| Formula | System | Method | Remark | Result |
|---|---|---|---|---|
| amorphous indium zinc oxide with an atomic In:Zn ratio of 1:5 | O atom (bonded to 4 Zn at 1.95 to 2.10 Å), defect-free quenched configuration #2 | LAK on r2SCAN geometries | such values missed their lab check; a learned potential made the glass | ¹⁷O NMR quadrupolar coupling parameter C_Q -1.61 MHz |
| underdense amorphous InGaZnO4 of density 4.75 g/cm³ | O atom (bonded to 2 In and 1 Ga; 3.69 Å from the defect) at interstitial H (charge +1; as a hydroxyl; nearest metals In at 2.6 Å, In at 2.6 Å, Zn at 3.7 Å, Zn at 3.7 Å and Zn at 3.8 Å) | HSE06 on r2SCAN geometries | such values missed their lab check; a learned potential made the glass | ¹⁷O NMR quadrupolar coupling parameter C_Q 6.26 MHz |
| amorphous In-Ga-Zn oxide (In:Ga:Zn = 1:3:2) | O atom (bonded to 2 Ga and 1 Zn at 1.87 to 2.04 Å), defect-free, quenched sample 2 | LAK on r2SCAN geometries | such values missed their lab check; a learned potential made the glass | ¹⁷O NMR quadrupolar coupling parameter C_Q 5.13 MHz |
| amorphous InGaZnO_x (In/Ga/Zn molar ratio 1/2/1) | O atom (bonded to 2 In, 1 Ga and 1 Zn; 2.93 Å from the defect) at an O vacancy holding one H (charge +1; as H on metal; the missing O was bonded to 1 Ga and 3 Zn; nearest metals Zn at 1.7 Å, Zn at 1.9 Å, Zn at 2.1 Å, Ga at 2.7 Å and In at 3.5 Å) | LAK on r2SCAN geometries | such values missed their lab check; a learned potential made the glass | ¹⁷O NMR quadrupolar coupling parameter C_Q -2.09 MHz |
| amorphous In-Ga-Zn oxide (In:Ga:Zn = 2:1:1) | O atom (bonded to 3 In at 2.04 to 2.11 Å), defect-free, quenched sample 6 | HSE06 on r2SCAN geometries | such values missed their lab check; a learned potential made the glass | ¹⁷O NMR quadrupolar coupling parameter C_Q 5.36 MHz |
| amorphous In-Ga-Zn oxide (In:Ga:Zn = 1:1:4) | O atom (bonded to 3 In and 1 Zn at 2.15 to 2.32 Å), defect-free, quenched sample 4 | r2SCAN with semicore states | such values missed their lab check; a learned potential made the glass | ¹⁷O NMR quadrupolar coupling parameter C_Q 2.44 MHz |
| amorphous InGaZnO_x (In/Ga/Zn molar ratio 5/1/3) | O atom (bonded to 3 In and 1 Zn; 3.84 Å from the defect) at interstitial H (charge -1; as a hydroxyl; nearest metals Zn at 2.6 Å, In at 2.8 Å, In at 2.9 Å, In at 3.1 Å and In at 3.1 Å) | DFT (r2SCAN) | such values missed their lab check; a learned potential made the glass; metals trap two of the electrons, and in HSE06 such forms are almost never as stable as charge +1; includes a lasting rearrangement of the glass | ¹⁷O NMR quadrupolar coupling parameter C_Q 3.15 MHz; asymmetry parameter η of the electric field gradient tensor 0.20 |
| amorphous indium zinc oxide with an atomic In:Zn ratio of 2:1 | O atom (bonded to 2 In and 2 Zn at 1.92 to 2.36 Å), defect-free quenched configuration #2 | HSE06 on r2SCAN geometries | such values missed their lab check; a learned potential made the glass | ¹⁷O NMR quadrupolar coupling parameter C_Q -2.76 MHz |
| amorphous In-Ga-Zn oxide (In:Ga:Zn = 1:4:1) | O atom (bonded to 1 In and 2 Ga; 1.71 Å from the defect) at interstitial H (charge +1; as a hydroxyl; nearest metals Ga at 2.4 Å, Ga at 2.5 Å, Ga at 2.6 Å, Ga at 2.6 Å and In at 2.7 Å) | DFT (r2SCAN) | such values missed their lab check; a learned potential made the glass | ¹⁷O NMR quadrupolar coupling parameter C_Q 4.61 MHz; asymmetry parameter η of the electric field gradient tensor 0.67 |
| amorphous InGaZnO_x (In/Ga/Zn molar ratio 10/1/1) | O atom (bonded to 3 In and 1 Zn; 3.52 Å from the defect) at an O vacancy (charge +2; the missing O was bonded to 3 In and 1 Zn; nearest metals Zn at 2.1 Å, In at 2.2 Å, In at 2.3 Å, In at 2.3 Å and Ga at 3.4 Å) | DFT (r2SCAN) | such values missed their lab check; a learned potential made the glass | ¹⁷O NMR quadrupolar coupling parameter C_Q 3.28 MHz; asymmetry parameter η of the electric field gradient tensor 0.69 |
| amorphous InGaZnO_x (In/Ga/Zn molar ratio 3/1/1) | O atom (bonded to 3 In; to 4 In without the defect; 3.96 Å from the defect) at interstitial H (charge -1; as a hydroxyl; nearest metals Ga at 2.3 Å, In at 2.5 Å, In at 2.5 Å, In at 2.8 Å and Ga at 2.9 Å) | DFT (r2SCAN) | such values missed their lab check; a learned potential made the glass; it may ionize in a larger cell; metals trap two of the electrons, and in HSE06 such forms are almost never as stable as charge +1; includes a lasting rearrangement of the glass | ¹⁷O NMR quadrupolar coupling parameter C_Q 3.83 MHz; asymmetry parameter η of the electric field gradient tensor 0.75 |
| amorphous gallium zinc oxide with an atomic Ga:Zn ratio of 2:1 | O atom (bonded to 2 Ga and 1 Zn; 3.26 Å from the defect) (the higher in coupling of 2 such) at an O vacancy (charge +2; the missing O was bonded to 3 Ga; nearest metals Ga at 2.4 Å, Ga at 2.5 Å, Ga at 2.6 Å, Ga at 2.8 Å and Zn at 3.0 Å) | HSE06 on r2SCAN geometries | such values missed their lab check; a learned potential made the glass; includes a lasting rearrangement of the glass | ¹⁷O NMR quadrupolar coupling parameter C_Q 4.33 MHz |
| amorphous InGaZnO_x (In/Ga/Zn molar ratio 2/2/1) | O atom (bonded to 1 In, 1 Ga and 1 Zn; 3.74 Å from the defect) at interstitial H (charge -1; as H on metal; nearest metals Zn at 1.7 Å, Ga at 1.7 Å, Ga at 3.1 Å, Ga at 3.4 Å and Zn at 3.5 Å) | DFT (r2SCAN) | such values missed their lab check; a learned potential made the glass; usually not the lowest form at this charge | ¹⁷O NMR quadrupolar coupling parameter C_Q 6.01 MHz; asymmetry parameter η of the electric field gradient tensor 0.66 |
| amorphous InGaZnO_x (In/Ga/Zn molar ratio 1/1/2) | O atom (bonded to 2 In and 1 Ga; 3.55 Å from the defect) at an O vacancy (charge +2; the missing O was bonded to 1 In, 1 Ga and 2 Zn; nearest metals Zn at 2.4 Å, In at 2.4 Å, Zn at 2.6 Å, Ga at 2.8 Å and Ga at 3.6 Å) | HSE06 on r2SCAN geometries | such values missed their lab check; a learned potential made the glass; includes a lasting rearrangement of the glass | ¹⁷O NMR quadrupolar coupling parameter C_Q 5.43 MHz |
| amorphous Ga-Zn oxide (Ga:Zn = 5:1) | O atom (bonded to 2 Ga and 1 Zn; 3.23 Å from the defect) at an O vacancy holding one H (charge -1; as H on metal; the missing O was bonded to 3 Ga; nearest metals Ga at 1.5 Å, Ga at 1.7 Å, Ga at 1.9 Å, Ga at 3.3 Å and Ga at 3.5 Å) | DFT (r2SCAN) | such values missed their lab check; a learned potential made the glass; metals trap two of the electrons, and in HSE06 such forms are almost never as stable as charge +1 | ¹⁷O NMR quadrupolar coupling parameter C_Q 3.40 MHz; asymmetry parameter η of the electric field gradient tensor 0.60 |
| amorphous indium gallium oxide with an atomic In:Ga ratio of 2:1 | O atom (bonded to 3 In at 2.10 to 2.12 Å), defect-free quenched configuration #1 | HSE06 on r2SCAN geometries | such values missed their lab check; a learned potential made the glass | ¹⁷O NMR quadrupolar coupling parameter C_Q 4.64 MHz |
| amorphous In-Ga-Zn oxide (In:Ga:Zn = 5:1:6) | O atom (bonded to 1 In, 1 Ga and 1 Zn at 1.88 to 2.15 Å), defect-free, quenched sample 4 | DFT (r2SCAN) | such values missed their lab check; a learned potential made the glass; the sign means little, as η is near 1 | ¹⁷O NMR quadrupolar coupling parameter C_Q 4.59 MHz; asymmetry parameter η of the electric field gradient tensor 0.95 |
| In2O3 (amorphous) | O atom (bonded to 4 In; 2.95 Å from the defect) at interstitial H (charge -1; as H on metal; nearest metals In at 2.0 Å, In at 2.0 Å, In at 2.6 Å, In at 2.8 Å and In at 3.4 Å) | DFT (r2SCAN) | such values missed their lab check; a learned potential made the glass; usually not the lowest form at this charge | ¹⁷O NMR quadrupolar coupling parameter C_Q -3.45 MHz; asymmetry parameter η of the electric field gradient tensor 0.62 |
| amorphous indium gallium oxide with an atomic In:Ga ratio of 3:1 | O atom (bonded to 4 In at 2.14 to 2.24 Å), defect-free quenched configuration #1 | HSE06 on r2SCAN geometries | such values missed their lab check; a learned potential made the glass | ¹⁷O NMR quadrupolar coupling parameter C_Q 2.28 MHz |
| amorphous Ga2O3 | O atom (bonded to 3 Ga at 1.86 to 1.94 Å) (the highest in coupling of 3 such), defect-free, quenched sample 2 | LAK on r2SCAN geometries | such values missed their lab check; a learned potential made the glass | ¹⁷O NMR quadrupolar coupling parameter C_Q 5.45 MHz |
| amorphous indium zinc oxide with an atomic In:Zn ratio of 1:3 | O atom (bonded to 2 In and 1 Zn; 3.27 Å from the defect) at interstitial H (charge -1; as a hydroxyl; nearest metals Zn at 2.2 Å, In at 2.4 Å, Zn at 2.5 Å, In at 2.6 Å and Zn at 2.6 Å) | DFT (r2SCAN) | such values missed their lab check; a learned potential made the glass; it may ionize in a larger cell; metals trap two of the electrons, and in HSE06 such forms are almost never as stable as charge +1; includes a lasting rearrangement of the glass | ¹⁷O NMR quadrupolar coupling parameter C_Q 5.24 MHz; asymmetry parameter η of the electric field gradient tensor 0.09 |
| amorphous Ga-Zn oxide (Ga:Zn = 1:1) | O atom (bonded to 2 Ga and 1 Zn at 1.84 to 2.06 Å), defect-free, quenched sample 2 | DFT (r2SCAN) | such values missed their lab check; a learned potential made the glass | ¹⁷O NMR quadrupolar coupling parameter C_Q -3.07 MHz; asymmetry parameter η of the electric field gradient tensor 0.55 |
| amorphous InGaZnO_x (In/Ga/Zn molar ratio 3/1/2) | O atom (bonded to 2 In and 2 Zn; 3.45 Å from the defect) at an O vacancy (charge 0; the missing O was bonded to 1 In, 1 Ga and 2 Zn; nearest metals Ga at 1.7 Å, Zn at 1.8 Å, Zn at 1.9 Å, In at 2.6 Å and Ga at 3.3 Å) | LAK on r2SCAN geometries | such values missed their lab check; a learned potential made the glass | ¹⁷O NMR quadrupolar coupling parameter C_Q 1.34 MHz |
| amorphous InGaZnO_x (In/Ga/Zn molar ratio 4/1/1) | O atom (bonded to 4 In at 2.10 to 2.26 Å), defect-free quenched configuration #2 | HSE06 on r2SCAN geometries | such values missed their lab check; a learned potential made the glass | ¹⁷O NMR quadrupolar coupling parameter C_Q 3.12 MHz |
| amorphous gallium zinc oxide with an atomic Ga:Zn ratio of 1:2 | O atom (bonded to 4 Zn; 2.78 Å from the defect) at an O vacancy holding one H (charge -1; as H on metal; the missing O was bonded to 1 Ga and 3 Zn; nearest metals Zn at 1.5 Å, Zn at 1.6 Å, Zn at 1.8 Å, Zn at 2.0 Å and Zn at 3.3 Å) | LAK on r2SCAN geometries | such values missed their lab check; a learned potential made the glass; metals trap two of the electrons, and in HSE06 such forms are almost never as stable as charge +1 | ¹⁷O NMR quadrupolar coupling parameter C_Q 2.93 MHz |
| amorphous In-Ga oxide (In:Ga = 1:1) | O atom (bonded to 1 In and 2 Ga; to 2 In and 2 Ga without the defect; 2.98 Å from the defect) at interstitial H (charge -1; as H on metal; nearest metals In at 1.9 Å, In at 2.3 Å, In at 2.7 Å, In at 3.2 Å and Ga at 3.4 Å) | HSE06 on r2SCAN geometries | such values missed their lab check; a learned potential made the glass; usually not the lowest form at this charge | ¹⁷O NMR quadrupolar coupling parameter C_Q 4.14 MHz |
| amorphous InGaZnO_x (In/Ga/Zn molar ratio 2/1/3) | O atom (bonded to 1 In and 2 Ga; to 2 In and 2 Ga without the defect; 3.28 Å from the defect) at an O vacancy holding one H (charge -1; as H on metal; the missing O was bonded to 2 In, 1 Ga and 1 Zn; nearest metals In at 2.1 Å, Zn at 2.1 Å, Ga at 2.1 Å, In at 2.2 Å and Zn at 3.3 Å) | DFT (r2SCAN) | such values missed their lab check; a learned potential made the glass; metals trap two of the electrons, and in HSE06 such forms are almost never as stable as charge +1; includes a lasting rearrangement of the glass; the sign means little, as η is near 1 | ¹⁷O NMR quadrupolar coupling parameter C_Q -3.00 MHz; asymmetry parameter η of the electric field gradient tensor 0.96 |